Formula	Symmetry	Functional	Density [g/cm^3]	E<sub>compound</sub> − E<sub>competing</sub> phases [meV atom⁻¹]	Cohesive energy E<sub>c</sub> [eV/atom]
tetragonal Cs<sub>3</sub>Ca<sub>3</sub>H<sub>2</sub>Cl<sub>7</sub>	No. 123	r2SCAN+rVV10	3.02	29	3.74